Crystal	Symmetry	Functional	Remark	Magnetic moment [μB/atom]
W4ReB2P	I4/mcm	r2SCAN	-	0.0
ThCo2P2	P4/nmm, tetragonal	r2SCAN	the magnetic order is undecided	0.0
ScZr2S	P4_2/n, tetragonal	r2SCAN	-	0.0
Li2ThGe2	P2_1/m, monoclinic	r2SCAN	-	0.0
PaOI3	Cmcm, orthorhombic	r²SCAN+rVV10	-	0.0
SiC	C2/c, monoclinic	HSE06	-	0.0
Zn3AsTe2	P-3m1, trigonal	r²SCAN+rVV10	-	0.0
MnBe2P2	P4_2/nmc, tetragonal	r2SCAN	-	0.0
Mg6Nb5O17(PO4)	Pc	r²SCANh	-	0.0
Ta35WN18	P1, triclinic	r2SCAN	-	0.0
high-temperature LaBO3	-	r2SCAN	-	0.0
K12Ti11WS30	P1, triclinic	r²SCANh	the magnetic order is undecided	0.0
RbTi10O2N9	R-3m, rhombohedral	r2SCAN	-	0.0
Sr4SnTeSe	I2_12_12_1, orthorhombic	r²SCAN+rVV10	-	0.0
ZnBe2Te3	Cc, monoclinic	r²SCANh	-	0.0
InBS3	R-3c	r²SCAN+rVV10	-	0.0